Calculated properties

compound & symmetry & system & theory & remark & result \\
\hline
Ga₂Zn₂Au & Ccc2, #37 & -1.5% biaxial strain in the (010) plane & MACE-MPA-0 (machine-learned potential) & doubtful: it relaxed to a cell whose proportions differ from the given one's by over 8% & V/N 18 Å^3/atom \\
Ni₅Pt₃CoFe₃ & Pmmm, #47 & +1.5% shear strain between [001] and [100] & PBE & - & net magnetic moment μ 1.3 μ_B/atom \\
monoclinic ZrO2 & P21/c & -2% uniaxial strain along [001] & LDA & - & maximum first-shell bond length around zirconium 2.205 Å; average transverse strain 0.341 % \\
Nb₄TaHfN₆ & Pm, #6 & -3.6% uniaxial strain along [010] & PBEsol & doubtful: it relaxed to a cell whose proportions differ from the given one's by over 8% & V/N 10 Å^3/atom \\